Simulation summary

Compound; Space group; System; Functional; Remark; Result
N₂SnSr; No. 166; carriers: electrons; PBEsol, with the gap widened to HSE06's; -; "electronic dielectric constant with a scissor shift to the HSE06 band gap 6.8; static dielectric constant ε0 with a scissor correction to the HSE06 gap 24.5"
Cu₂Ge₂RbS₆Tl; No. 103; (210)-oriented surface; r2SCAN; perhaps lowered by a distortion; γ_surf 0.3 J/m²